| Formula | Symmetry | System | Theory | Remark | Result |
|---|---|---|---|---|---|
| CCCC* → 2 C2* on the Si-terminated IrSi(011) surface (b < a < c) | - | - | optB88-vdW//rev-vdW-DF2 | not checked against measurements | ΔE of reaction with adsorbates at infinite separation 0.44 eV |
| gas-phase negative ion formation via e⁻ + CoH(CO)3 → Co(CO)3⁻ + H | - | - | B2GP-PLYP-D3(BJ)//ωB97X-D3(BJ) | not checked against measurements; the double hybrid and the other functionals disagree | thermochemical threshold at 0 K -1.50 eV |
| acid-assisted (H3O⁺) Si–N bond breaking by H2O at Si(NH2)2-NH in the Si3N4 model ring Si(NH2)2NH(SiH2NH) in aqueous medium | - | plus 3 explicit H2O, etchant conc. 1 M, proceeding associatively | r2SCAN-D4/SMD//B3LYP-D4 | this method missed its lab check; the change with temperature is unreliable; probably overstates the barrier, as another protonated group would leave first; ωB97M-V's Si-N barriers are far below those from measured etch rates | log₁₀(k_TST/s⁻¹) per bond (80 °C, [etchant] = 1 M) 10.5; log₁₀(k_TST/s⁻¹) per bond (160 °C, [etchant] = 1 M) 9.5 |
| amorphous InGaZnO4 (cooled at 270 K/ps) | - | O atom (bonded to 1 In, 1 Ga and 2 Zn at 1.91 to 2.37 Å), defect-free, quenched sample 4 | HSE06 on r2SCAN geometries | such values missed their lab check; a learned potential made the glass | ¹⁷O QCC (C_Q) 5.63 MHz |
| 4-layer stack of H-MoTe2 in AbA BcB AbA BaB stacking | - | stacking sequence read from the bottom up, capital letters denote anions | optB86b-vdW | not checked against measurements | site-averaged electrostatic potential difference φ_2 − φ_1 (layers indexed bottom to top) -42.4 mV; site-averaged electrostatic potential difference φ_3 − φ_2 (layers indexed bottom to top) 51.1 mV; site-averaged electrostatic potential difference φ_4 − φ_3 (layers indexed bottom to top) -7.2 mV |
| platinum | #225 | pure shear stress on the (111) plane in the [11-2] direction | DFT (r2SCAN) | a lower, probably false magnetic state was set aside; run without spin, though a magnetic state lies lower at the highest stress | deformation energy (7% strain in shear) 5.5 meV per atom; deformation energy (10.5% strain in shear) 8.0 meV per atom |
| bare Ru(0001) | - | reaction CoCp(CO)2 → C7H4CoO2* + H* (by C-H scission; CoCp(CO)2 = dicarbonyl(cyclopentadienyl)cobalt) at a full inhibitor layer of butanethiol (bound by BuSH → C4H9S* + ½ H2; 5.7 per nm²), less one molecule per cell,, 1.57 nm² cell, gas at 10 Pa | transition-state theory on rev-vdW-DF2//r2SCAN+rVV10 | not checked against measurements; assumes that the H is carried off; with estimated vibrations | log10(net TOF / s⁻¹) at 150 °C, without competing reactions -6.2; log10(net TOF / s⁻¹) at 250 °C, without competing reactions -5.3; log10(net TOF / s⁻¹) at 350 °C, without competing reactions -4.7 |
| hafnium zirconate | #7 | Ag_Hf, ordered alloy, ground-state structure in each charge state | hybrid DFT (HSE06) | the supercell may bias an open shell's anisotropy; not checked against measurements | CTL (-2/-3) referenced to the valence band edge, cell volume changed hydrostatically by -1.5% 2.951 eV; CTL (-2/-3) referenced to the valence band edge, cell volume changed hydrostatically by +1.5% 2.677 eV; Fermi level above E_V at which the stable charge state changes between -2 and -3, with -2% biaxial strain in the (001) plane 3.034 eV; Fermi level above E_V at which the stable charge state changes between -2 and -3, with +2% biaxial strain in the (001) plane 2.534 eV; ε(-2/-3) − E_VBM under [100] uniaxial stress at -1% strain 2.823 eV; ε(-2/-3) − E_VBM under [100] uniaxial stress at +1% strain 2.795 eV |
| AbA-BcB-AbA-BcB-AbA-BcB-stacked 6-layer MoSe2 | - | stacking sequence read from the bottom up, capital letters denote anions | rev-vdW-DF2 with spin-orbit coupling | not checked against measurements | site-averaged electrostatic potential difference φ_2 − φ_1 (layers indexed bottom to top) -41.0 mV; site-averaged electrostatic potential difference φ_3 − φ_2 (layers indexed bottom to top) 50.0 mV; site-averaged electrostatic potential difference φ_4 − φ_3 (layers indexed bottom to top) -50.0 mV; site-averaged electrostatic potential difference φ_5 − φ_4 (layers indexed bottom to top) 50.0 mV; site-averaged electrostatic potential difference φ_6 − φ_5 (layers indexed bottom to top) -61.4 mV |
| amorphous HfO2 with 6.7 OH/nm² | - | MoCl5 adsorbed on a full inhibitor layer of butylphosphonic acid (bound by BuPO3H2 + OH* → PC4H10O3* + H2O; 3.3 per nm²), less one molecule per cell,, 1.19 nm² supercell, gas pressure 10 Pa | transition-state theory on rev-vdW-DF2//r2SCAN+rVV10 | not checked against measurements; one patch of a glass that a learned potential made; with estimated vibrations | log10 of the fractional coverage of physisorbed or chemisorbed intact molecules in equilibrium with the gas at 400 °C, not counting reactions -6.6 |
| zinc-blende InAs | F-43m | vanadium (V, which isn't a vacancy) on In's site, with the pure elements as reservoirs | r2SCAN+rVV10 with HSE06 band edges | not checked against measurements | energy of defect formation with the Fermi level at the gap centre 0.61 eV; equilibrium charge state for a mid-gap Fermi level 0.00 e |
| Hf–O bond rupture upon OH⁻ attack on the Hf-silicate model compound HfF3-OSi(OH)3 in aqueous media | - | hydrolysis reaction, 3 additional explicit waters, etchant concentration 1 mol/L | ωB97M-V/C-PCM//B3LYP-D4 | this method missed its lab check; includes the metal's uptake of water; the metal may hold too few waters; forms with a further bridge, which can be much lower, were left out | Gibbs free energy of the reactant complex relative to the separated reactants at 25 °C -198.1 kJ/mol; relative free energy of the product complex (PC) at 25 °C, with the sum of the isolated reactants set to zero -174.2 kJ/mol |
| Mo(110) slab with a p(2×1) array of O adatoms in threefold-coordinated hollows (½ monolayer) | - | C atom (in CH3; bonded to 3 H, and to 3 Mo of the surface) of reacted AlMe3 (split into C2H6Al (on O) and CH3 (on Mo)), adsorption density 0.89 nm⁻² | r2SCAN on r2SCAN+rVV10 geometries | other products may be lower | Bader atomic charge q(C) in the electronic ground state -0.55 e; Bader charge of C with the core hole (hole charge included) -1.25 e; Bader electrons gained by the adsorbate upon core-hole creation (overestimates the charge transfer) 0.56 |
| SiH2Cl on the Si-terminated (10-12) surface of TaSi2 | - | - | RPBE//rev-vdW-DF2 | the same calculation in rev-vdW-DF2 missed its lab check | formation energy relative to SiH4(g), HCl(g) and H2(g) -0.99 eV |
| GaP | F-43m | Sn on Ga's site at the coherent twin boundary on (111), a rotation twin, charge +1, relative to its site in the bulk on the polar fault's lower-energy side | r2SCAN (VASP) | not checked against measurements; uncertain by about 0.005 eV from the potential step across the fault | site energy at 1.2 Å from the fault center toward the anion face (hexagonal stacking) -0.025 eV; relative energy of the site with local cubic stacking 2.0 Å from the fault midplane on the cation-face side -0.013 eV; site energy at 4.3 Å from the fault center toward the anion face (cubic stacking) 0.000 eV; relative energy of the site with local cubic stacking 5.1 Å from the fault midplane on the cation-face side 0.000 eV; site energy at 7.5 Å from the fault center toward the anion face (cubic stacking) 0.000 eV |
| cubic diamond (carbon) | - | Ge_C–v_C complex, net magnetization 2 μB (q = 0), 1 μB (q = -1) | DFT (r2SCAN) | such values missed their lab check | full width at half maximum of the emission band at 0 K for electron capture at charge 0 0.11 eV; photoluminescence linewidth at 0 K for recombination of a valence-band hole with the defect in charge state -1 0.16 eV |
| Sc_Mo point defect in suspended monolayer 2H-MoS2 | - | - | r2SCAN+rVV10 | a further charge may be stable | thermodynamically stable charge state with the Fermi level at mid-gap -1 e |
| layered hexagonal (held flat) GaN with Zn on 4.17% of the cation sites and Ti on 4.17% of the cation sites | - | stress-free, one quasi-random Ga44Zn2Ti2N48 cell | DFT (LDA) | not checked against measurements | lattice parameter a 3.286 Å; cell length c 4.660 Å |
| Si dangling bond with two Si and one O back bonds near the interface of Si(001) with a HfO2/SiO2 stack | - | 0.5 Å into the Si from interface 4, the lower (001) face of Si against SiO2, total charge -1, reaction: Si-H + H in a bond of the channel → bare Si + H2 | DFT (r2SCAN) | one path at one site in one model; the bonds that change differ from those named; the products have a lower arrangement; the same calculation in HSE06 missed its lab check | reverse energy barrier 0.61 eV; reaction energy, ΔE 0.80 eV |
| Si(100)-(2×1) surface with every surface dimer terminated by one H per atom | - | etch step (*Si)SiF3 + H2O2(g) → *Si(OH) + SiF3(OH)(g) (H2O2 breaking the last Si-Si back bond; once the site has reacted with 2 HF), 1.18 nm² supercell | HSE06-D3(BJ)//r2SCAN+rVV10 | not checked against measurements | pre-reaction adsorption energy, negative for a bound state -0.30 eV; energy change of reaction, separated reactants to products after desorption -4.97 eV |
| pristine Cu(111) | - | (cyclopentadienyl)tris(dimethylamido)hafnium adsorbed on a full inhibitor layer of butanethiol (bound by BuSH → C4H9S* + ½ H2; 6.1 per nm²), surface cell area 1.48 nm² | transition-state theory on optB88-vdW//r2SCAN+rVV10 | not checked against measurements; with estimated vibrations | lg(k_des/s⁻¹), molecular desorption, T = 150 °C 11.9 |
| (101) face of alpha-cristobalite SiO2 carrying 4.9 hydroxyls per square nanometre as single silanols | - | C atom (in C2H5Al; bonded to 2 H and Al) of the adsorbed product of the step O-AlMe2* + H → O-AlMe(CH2)* + H2 (earlier: AlMe3 monomer binds at O-H and loses Me as CH4), adsorption density 0.61 nm⁻² | HSE06 ΔSCF on r2SCAN+rVV10 geometries | not checked against measurements; the product may have lower forms; less sure, as electrons probably drifted into a level that the hole pulls down; about the mean of a spin-split line | chemical shift of the carbon 1s binding energy relative to carbon bound to 3 H and Al in vapour-phase trimethylaluminium 0.44 eV |
| gas-phase reaction Nb(OEt)5 + H2 → NbH(OEt)4 + EtOH | - | - | CCSD(T)//PBE0-D3(BJ) | not checked against measurements; the saddle lies below the separated products | one-step barrier height in enthalpy at 298 K with respect to the free reactants 110.1 kJ/mol |
| isolated system of one neutral neon atom and one neutral thallium atom | - | ΔE = E_pair − ΣE_atom, lowest electronic state identified | scalar-relativistic ωB97M-V | not checked against measurements | interatomic potential energy U(r) at r = 0.6 Å 699.2 eV; interatomic potential energy U(r) at r = 0.7 Å 412.4 eV; interatomic potential energy U(r) at r = 0.8 Å 254.5 eV |